Computed values

Compound & Case & Method & Remark & Result \\
\hline
rough surface formed by placing 0.75 ML of NiAl atoms on randomly chosen lattice sites atop CsCl-structure NiAl(110) & mean value from 2 model surfaces, 93 Å² per periodic surface cell & LAK + Boltzmann transport & the same calculation in r2SCAN missed its lab check on pure metals & diffusivity of surface scattering, 1 - p (0 if perfectly specular) 0.754; Δρ·d per surface, thick-film limit, averaged over current directions 10.49 μΩ cm nm; thickness-normalized surface resistivity contribution, Δρ·t per surface, thick film, [001] current direction 7.86 μΩ cm nm; thickness-normalized surface resistivity contribution, Δρ·t per surface, thick film, [1-10] current direction 13.12 μΩ cm nm \\
bcc Mo(110) under a thin melt-quenched MoO3 layer & layer of 43 atoms per nm², mean of 2 samples, 112 Å² surface cell & PBEsol + Boltzmann transport & the same calculation in r2SCAN missed its lab check; a learned potential made the layer; a lower electronic state was found but not used & diffusivity of surface scattering, 1 - p (0 if perfectly specular) 0.643; Δρ·d per surface, thick-film limit, averaged over current directions 6.59 μΩ cm nm; thickness-normalized surface resistivity contribution, Δρ·t per surface, thick film, [001] current direction 8.02 μΩ cm nm; thickness-normalized surface resistivity contribution, Δρ·t per surface, thick film, [1-10] current direction 5.13 μΩ cm nm \\
fcc Rh(100) with a thin melt-quenched Ru overlayer & 28 atoms/nm² layer, averaged over 2 samples, 116 Å² surface cell & LAK + Boltzmann transport & the same calculation in r2SCAN missed its lab check; a learned potential made the layer; so thin a layer can crystallize, which makes the result depend on the cell & diffusivity of surface scattering, 1 - p (0 if perfectly specular) 0.486; thickness-normalized surface resistivity contribution, Δρ·t per surface, thick film 3.20 μΩ cm nm \\
CsCl-type OsAl(110) roughened by a half-monolayer strip of its own atoms between two straight steps & terraces ~12.7 Å wide, 76 Å² lateral cell & PBEsol + Boltzmann transport & the same calculation in r2SCAN missed its lab check on pure metals; the bare face reconstructs in a wider cell & diffusivity of surface scattering, 1 - p (0 if perfectly specular) 0.727; Δρ·d per surface, thick-film limit, averaged over current directions 7.88 μΩ cm nm; (ρ − ρ_bulk)·t per surface of a thick film (current along [001], ∥ steps) 1.95 μΩ cm nm; Δρ·d per surface (thick-film limit, current along [1-10], across the steps) 13.86 μΩ cm nm \\
Al-terminated θ-CuAl2(110) under a thin melt-quenched SiO2 layer deposited with about 4 extra O atoms per nm² & layer of 43 atoms per nm², mean of 2 samples, cut with its top layer 1.35 Å above the next (Al) layer, termination variant 1, 163 Å² surface cell & PBEsol + Boltzmann transport & the same calculation in r2SCAN missed its lab check on pure metals; a learned potential made the layer & diffusivity of surface scattering, 1 - p (0 if perfectly specular) 0.738; Δρ·d per surface, thick-film limit, averaged over current directions 9.22 μΩ cm nm; thickness-normalized surface resistivity contribution, Δρ·t per surface, thick film, [001] current direction 8.28 μΩ cm nm; thickness-normalized surface resistivity contribution, Δρ·t per surface, thick film, [1-10] current direction 10.17 μΩ cm nm \\
Al-terminated L12 Al3Sc(210) with a flat, clean surface & smallest surface unit cell & PBEsol + Boltzmann transport & the same calculation in r2SCAN missed its lab check on pure metals & diffusivity of surface scattering, 1 - p (0 if perfectly specular) 0.655; Δρ·d per surface, thick-film limit, averaged over current directions 16.72 μΩ cm nm; thickness-normalized surface resistivity contribution, Δρ·t per surface, thick film, [001] current direction 12.12 μΩ cm nm; thickness-normalized surface resistivity contribution, Δρ·t per surface, thick film, [1-20] current direction 21.35 μΩ cm nm; diffuse scattering fraction 1 - p before relaxation (0 for specular scattering) 0.653; thickness-normalized surface resistivity contribution, Δρ·t per surface, thick film, hypothetical perfectly diffuse surface 25.53 μΩ cm nm \\
hcp Ru(10-10) roughened by 0.5 monolayer of its own atoms on random lattice sites and then under a thin melt-quenched RuO2 layer & layer of 42 atoms per nm², mean of 2 samples, cut with its top layer 0.78 Å above the next, 92 Å² surface cell & LAK + Boltzmann transport & the same calculation in r2SCAN missed its lab check; a learned potential made the layer & diffusivity of surface scattering, 1 - p (0 if perfectly specular) 0.828; Δρ·d per surface, thick-film limit, averaged over current directions 5.60 μΩ cm nm; thickness-normalized surface resistivity contribution, Δρ·t per surface, thick film, [1-210] current direction 7.65 μΩ cm nm; thickness-normalized surface resistivity contribution, Δρ·t per surface, thick film, [0001] current direction 3.55 μΩ cm nm \\
clean, flat (100) facet of MnP-structured RhSi with Si termination & termination with the outermost layer 0.73 Å above the (Si) layer beneath it, primitive surface unit cell & PBEsol + Boltzmann transport & the same calculation in r2SCAN missed its lab check on pure metals & diffusivity of surface scattering, 1 - p (0 if perfectly specular) 0.766; Δρ·d per surface, thick-film limit, averaged over current directions 19.11 μΩ cm nm; thickness-normalized surface resistivity contribution, Δρ·t per surface, thick film, [010] current direction 7.89 μΩ cm nm; thickness-normalized surface resistivity contribution, Δρ·t per surface, thick film, [001] current direction 30.37 μΩ cm nm; diffuse scattering fraction 1 - p before relaxation (0 for specular scattering) 0.801; thickness-normalized surface resistivity contribution, Δρ·t per surface, thick film, hypothetical perfectly diffuse surface 24.96 μΩ cm nm \\
Al/Cu(111) (fcc) with one Al adatom per cell & surface unit cell of area 89 Å² & LAK + Boltzmann transport & the same calculation in r2SCAN missed its lab check & diffusivity of surface scattering, 1 - p (0 if perfectly specular) 0.431; thickness-normalized surface resistivity contribution, Δρ·t per surface, thick film 5.06 μΩ cm nm; diffuse surface scattering cross section per defect 20.2 Å²; Δ(ρt) relative to the clean surface, per defect per nm² 2.37 μΩ cm nm \\
clean, flat (101) facet of C11b-structured WSi2 with Si termination & termination with the outermost layer 0.99 Å above the (W) layer beneath it, primitive surface unit cell & LAK + Boltzmann transport & the same calculation in r2SCAN missed its lab check on pure metals & diffusivity of surface scattering, 1 - p (0 if perfectly specular) 0.468; Δρ·d per surface, thick-film limit, averaged over current directions 49.12 μΩ cm nm; thickness-normalized surface resistivity contribution, Δρ·t per surface, thick film, [010] current direction 5.24 μΩ cm nm; thickness-normalized surface resistivity contribution, Δρ·t per surface, thick film, [10-1] current direction 92.42 μΩ cm nm; diffuse scattering fraction 1 - p before relaxation (0 for specular scattering) 0.462; thickness-normalized surface resistivity contribution, Δρ·t per surface, thick film, hypothetical perfectly diffuse surface 105.01 μΩ cm nm \\
SiO2/RhSi(010) interface with a thin melt-quenched SiO2 layer on MnP-type RhSi & 38 atoms/nm² layer, averaged over 2 samples, 142 Å² surface cell & LAK + Boltzmann transport & the same calculation in r2SCAN missed its lab check on pure metals; a learned potential made the layer & diffusivity of surface scattering, 1 - p (0 if perfectly specular) 0.905; Δρ·d per surface, thick-film limit, averaged over current directions 183.60 μΩ cm nm; thickness-normalized surface resistivity contribution, Δρ·t per surface, thick film, [100] current direction 318.53 μΩ cm nm; thickness-normalized surface resistivity contribution, Δρ·t per surface, thick film, [001] current direction 49.12 μΩ cm nm \\
Pd/Si-terminated Fe2P-type Pd2Si(0001) with a flat, clean surface & cut with its top layer 1.75 Å above the next (Pd/Si) layer, termination variant 1, 145 Å² surface cell & r2SCAN + Boltzmann transport & this method missed its lab check on pure metals & diffusivity of surface scattering, 1 - p (0 if perfectly specular) 0.061; thickness-normalized surface resistivity contribution, Δρ·t per surface, thick film 3.04 μΩ cm nm; diffuse scattering fraction 1 - p before relaxation (0 for specular scattering) 0.104; thickness-normalized surface resistivity contribution, Δρ·t per surface, thick film, hypothetical perfectly diffuse surface 49.87 μΩ cm nm \\
W(110) (A2, bcc) with a thin melt-quenched TaN cap & 44 atoms/nm² layer, averaged over 2 samples, 114 Å² surface cell & LAK + Boltzmann transport & the same calculation in r2SCAN missed its lab check; a learned potential made the layer & diffusivity of surface scattering, 1 - p (0 if perfectly specular) 0.635; Δρ·d per surface, thick-film limit, averaged over current directions 10.36 μΩ cm nm; thickness-normalized surface resistivity contribution, Δρ·t per surface, thick film, [001] current direction 13.84 μΩ cm nm; thickness-normalized surface resistivity contribution, Δρ·t per surface, thick film, [1-10] current direction 6.86 μΩ cm nm \\
(111)-oriented cubic L12 Al3Li at a coverage of one hydrogen adatom per cell & surface unit cell of area 111 Å² & PBEsol + Boltzmann transport & the same calculation in r2SCAN missed its lab check on pure metals & diffusivity of surface scattering, 1 - p (0 if perfectly specular) 0.696; thickness-normalized surface resistivity contribution, Δρ·t per surface, thick film 9.84 μΩ cm nm; diffuse surface scattering cross section per defect 1.2 Å²; Δ(ρt) relative to the clean surface, per defect per nm² 0.17 μΩ cm nm \\
Al2O3/Ru(0001) interface with hcp Ru and a thin melt-quenched Al2O3 layer & 49 atoms/nm² layer, averaged over 2 samples, 101 Å² surface cell & r2SCAN + Boltzmann transport & this method missed its lab check; a learned potential made the layer & diffusivity of surface scattering, 1 - p (0 if perfectly specular) 0.489; thickness-normalized surface resistivity contribution, Δρ·t per surface, thick film 3.50 μΩ cm nm \\
rough surface formed by placing 0.75 ML of IrAl atoms on randomly chosen lattice sites atop CsCl-structure IrAl(110) & mean value from 2 model surfaces, 101 Å² per periodic surface cell & LAK + Boltzmann transport & the same calculation in r2SCAN missed its lab check on pure metals; a wider cell would probably scatter more & diffusivity of surface scattering, 1 - p (0 if perfectly specular) 0.451; Δρ·d per surface, thick-film limit, averaged over current directions 22.02 μΩ cm nm; thickness-normalized surface resistivity contribution, Δρ·t per surface, thick film, [001] current direction 15.62 μΩ cm nm; thickness-normalized surface resistivity contribution, Δρ·t per surface, thick film, [1-10] current direction 28.63 μΩ cm nm \\